Computed values

Task: estimate the r2SCAN+rVV10 result for the reaction SiH4(g) → SiH3* + H* (dissociative adsorption) at the two atoms of one dimer (bare Ge and bare Ge) on otherwise hydrogen-covered silicon (001)-(2×1) surface (2.36 nm² supercell).
Answer: R(Si-Ge) in the transition-state geometry, new bond 2.80 Å, R(H-Ge) in the transition-state geometry, new bond 1.67 Å, d(Si–H) at the TS (bond cleaved) 1.75 Å and lower bound on ν_imag at the transition state 236 cm-1

Task: estimate the r2SCAN+rVV10 result for the reaction Si3H8(g) → SiH(SiH3)2* + H* (dissociative adsorption) at neighbouring atoms of two dimers in one row (bare Ge and bare Ge) on clean Ge(001)-2×1 (2.56 nm² cell).
Answer: R(Si-Ge) in the transition-state geometry, new bond 2.79 Å, R(H-Ge) in the transition-state geometry, new bond 1.87 Å, d(Si–H) at the TS (bond cleaved) 1.71 Å and lower bound on ν_imag at the transition state 125 cm-1

Q: What does r2SCAN+rVV10 give for the reaction Si2H6(g) → Si2H5* + H* (dissociative adsorption) at the two atoms of one dimer (bare Ge and bare Ge) on clean Ge0.875Sn0.125(001)-2×1, strained to the lattice of Ge (−1.9%) (2.56 nm² cell) (remark: one random arrangement of the alloy)?
A: The R(Si-Ge) in the transition-state geometry, new bond is 2.76 Å, the R(H-Ge) in the transition-state geometry, new bond is 1.65 Å, the d(Si–H) at the TS (bond cleaved) is 1.80 Å and the lower bound on ν_imag at the transition state is 206 cm-1.